Computed values

Calculations on pyrochlore Ti2Bi2O7 with G₀W₀@r2SCAN (with r2SCAN's spin-orbit coupling added) yield a computed least direct gap by G0W0 with spin-orbit coupling of 3.60 eV and a computed excess of the least direct gap over the band gap by G0W0 with spin-orbit coupling of 0.00 eV.
With G₀W₀@r2SCAN (with r2SCAN's spin-orbit coupling added), we obtain for monoclinic Pb2RbCs3Ge2 (space group C2) a computed least direct gap by G0W0 with spin-orbit coupling of 1.62 eV and a computed excess of the least direct gap over the band gap by G0W0 with spin-orbit coupling of 0.14 eV.
With G₀W₀@r2SCAN (with r2SCAN's spin-orbit coupling added), we obtain for rhombohedral MgSr2TeO6 (space group R-3m) a computed least direct gap by G0W0 with spin-orbit coupling of 6.05 eV and a computed excess of the least direct gap over the band gap by G0W0 with spin-orbit coupling of 0.00 eV.
With G₀W₀@r2SCAN (with r2SCAN's spin-orbit coupling added), we obtain for PbSeO3 (space group P41) a computed least direct gap by G0W0 with spin-orbit coupling of 5.14 eV and a computed excess of the least direct gap over the band gap by G0W0 with spin-orbit coupling of 0.38 eV.